DFT (r2SCAN) gives Co<sub>3</sub>Mo (P-6m2) a theoretical band gap of 0.00 eV.
DFT (r2SCAN) predicts that Mg5SeS4 (I4/mmm) has a volume of 18.2 Å³/atom.
DFT (r2SCAN) predicts that Sc<sub>6</sub>SbS<sub>5</sub> (C2/m) has a bulk modulus of 96 GPa.
r2SCAN+rVV10 predicts that the (010) facet of In<sub>2</sub>Li<sub>2</sub>GeS<sub>6</sub> (Cc) has a surface energy of 0.53 J/m2.